At the BSE on r2SCAN level, BF3 (Cmcm) shows a B K-edge XLD of 35.00 Mb.